formula	symmetry	case	functional	remark	result
Cu1 In1 Pd2	I4/mmm	-	GGA-PBEsol	without LO-TO splitting	top zone-centre optical mode 208 1/cm
Co1 Cr1 Ti2	Fm-3m	-	vdW-DF-C09	-	net spin moment 0.14 μB per atom
ordered Ta2CSi0.5Ge0.5	P-6m2	v(C)^{0}, 32-atom cell	HSE	-	density of states within about 0.4 eV of the Fermi energy 0.321 states/eV per atom
Ta2MoCo8Ni	P3m1	neutral Mo-on-Ta antisite (next to 10 Co, 3 Ni and 3 Ta), 36-atom cell	GGA-PBEsol	-	mean radial displacement of the defect's first coordination shell (positive outward) -0.014 Å; largest atomic shift in the host crystal 0.042 Å
H3 Li1 O2	C2/m	v(O)^{0} (4-fold site), 48-atom cell, from the pure elements	SevenNet-0+D3(BJ) (machine-learned potential)	-	defect formation enthalpy ΔH_f 4.25 eV
Al1 Ga1 S4 Zn1	I-4	Tl(Zn), 1 in 5	SCAN+rVV10	-	net μ_spin per cell 0.999 μ_B; largest single-site spin moment (m_max) 0.236 μ_B
As6 Ba1 Sr8	R-3	Ba(Sr)^{0} (12-fold site), 30-atom cell	HSE	-	theoretical widest band gap in the vicinity of the Fermi level 1.064 eV; theoretical energy of the lowest unoccupied state relative to the highest occupied state 1.064 eV
Y2AuSi2	P4/mbm	(100) surface, 10.2 Å film	r²SCAN	-	surface energy per unit area 1.34 J/m2
LaCoPoO6	P312	(11-20) surface, 5.2 Å film	HSE	-	net spin moment 0.22 μB per atom
Ba2Pd6CuP	R-3m	Zn substituting for Cu, 1 in 4	r²SCAN	-	cell length a 6.828 Å; lattice parameter c 15.36 Å; average distance from the dopant site to its 6 nearest neighbors 2.485 Å; per-atom volume change ΔV/V_0 0.399 %
Al1 Pt2 Si1 Zn4	P-6m2	(11-20)-oriented surface, 6.3 Å film	HSE	-	theoretical E_g 0.00 eV
MnTe2	Pa-3	(001) surface, 6.3 Å film	GGA-PBEsol	-	surface energy per unit area 0.50 J/m2
Pd1 Se1	P42/mmc	(101)-oriented surface, 9.5 Å film	r²SCAN	-	average nearest-neighbor distance 2.401 Å; film thickness t from the outermost nuclear positions 7.728 Å; separation of the closest pair of atoms 2.360 Å
Ir2 Sc1 Zr1	P4/mmm	-	HSE03	-	density of states within about 0.4 eV of the Fermi energy 0.443 states/eV per atom
Ga3 Ge2 La3 Pd1	P-62m	-	GGA-PBEsol	-	atomic volume 21.9 A^3/atom
Cu5 Ni4	I4/mmm	-	r²SCAN	-	density of states within about 0.2 eV of the Fermi energy 0.767 states/eV per atom; spin polarization P close to the Fermi level -54.55 %; largest single-site spin moment (m_max) 0.472 μ_B
Nb4C5	I4/m	-	r²SCAN	-	atomic volume 12.2 A^3/atom
As2 Ni4 Yb1	P42/mnm	-	PET-OMat-S (machine-learned potential)	-	enthalpy of formation -0.62 eV atom⁻¹
HgC4N2H4Br2	C2/m	v(Br)^{0}, 26-atom cell	evGW0@r2SCAN	doubtful	theoretical widest band gap in the vicinity of the Fermi level 2.098 eV
HgZnSe2	I-42d	(110) surface, 10.4 Å film	GGA-PBEsol	-	surface energy per unit area 0.30 J/m2
Zr2CoSi	Pmc21	-	SevenNet-l3i5 (machine-learned potential)	-	lowest ω_opt(Γ) (< 0 if imaginary) 73.48 1/cm
Co1 Ru3	P63/mmc	(10-10)-oriented surface, 9.1 Å film	vdW-DF-C09	-	density of states within about 0.2 eV of the Fermi energy 1.511 states/eV per atom; spin polarization P close to the Fermi level -0.13 %; largest single-site spin moment (m_max) 0.866 μ_B
tetragonal TlS	I4/mcm	(101)-oriented surface, 5.1 Å film	GGA-PBEsol	-	CBM depth below vacuum 3.60 eV
Fe1 Ir2 Mg1	P4/mmm	Fe(Ir)^{0}, 32-atom cell	GGA-PBEsol	-	mean radial displacement of the defect's first coordination shell (positive outward) -0.020 Å; largest atomic shift in the host crystal 0.056 Å
Pt3 Rh2	I4/mmm	(101)-oriented surface, 8.1 Å film	r²SCAN	-	theoretical E_g 0.00 eV
SiGe3C6	Cm	-	r²SCAN	-	mean Si–neighbor distance (3 nearest neighbors) 1.882 Å; mean Ge–neighbor distance (3 nearest neighbors) 1.974 Å
Co1 O6 Te2 Zn1	P21/c	-	HSE	-	net spin moment 0.30 μB per atom
hexagonal LiO	-	Re(Li) (site 1 of 2), 1 in 16	HSE	doubtful: two programs disagree under PBEsol	energy of substitution -3.05 eV
ordered Cd0.5Zn0.5Se0.75Te0.25	R3m	In(Cd) (site 1 of 2), 1 in 8	MACE-MPA-0 (machine-learned potential)	-	energy of substitution 0.51 eV
LaLuTa2O8	P2	Hf substituting for Ta (site 2 of 2), 1 in 4	GGA-PBEsol	-	net μ_spin per cell 0.945 μ_B; largest single-site spin moment (m_max) 0.191 μ_B
Ni1 Si1 Ta1	Pnma	-	TM	-	density of states within about 0.4 eV of the Fermi energy 0.564 states/eV per atom
ordered MgSe0.5Te0.5	R3m	v(Se)^{0}, 52-atom cell	HSE	-	theoretical widest band gap in the vicinity of the Fermi level 2.120 eV; theoretical energy of the lowest unoccupied state relative to the highest occupied state 2.120 eV